Calculated properties

formula & symmetry & system & experiment & method & remark & result \\
\hline
MoReTe4 & P-6m2 & - & - & LDA & doubtful: it includes the strain energy of another functional's geometry & formation enthalpy -0.1 eV/atom \\
LaSr & R-3m & - & - & GGA-PBEsol & - & ρ 4.582 g/cm³; mean nearest-neighbor separation 3.818 Å; unit-cell edge length a 3.818 Å; unit-cell parameter c 19.52 Å; closest interatomic contact involving lanthanum 3.818 Å \\
ordered PbHf0.5Zr0.5O3 & R3m & - & - & GGA-PBEsol & - & static εr 50 \\
WReS2Te2 & P3m1 & - & - & rev-vdW-DF2 & doubtful: it includes the strain energy of another functional's geometry & formation enthalpy -0.2 eV/atom \\
anatase titanium(IV) oxide & I4_1/amd & -1.6% equibiaxial strain in (100) & unstrained TiO2 (anatase, I41/amd): hole mass = 0.8 m_e (298 K) & GFN1-xTB (tight binding) & doubtful & hole effective mass (harmonic mean over directions) 1.169 m_e \\
GaAuLi2 & F-43m & pressure: 5 GPa & - & PET-OMAD-S (machine-learned potential) & without LO-TO splitting & highest phonon wavenumber at q = 0 (without LO–TO splitting) 433 cm^-1 \\
ordered Hf0.5Zr0.5Se2 & C2/m & +1.5% (100) biaxial strain, out-of-plane dimension fixed & - & rev-vdW-DF2 & - & strain energy 4.851 meV per atom; average in-plane stress (σxx + σyy)/2 (tensile > 0) 1.972 GPa \\
B2NP & Pmm2 & - & - & HSE06@PBE & - & calculated direct band gap 2.323 eV \\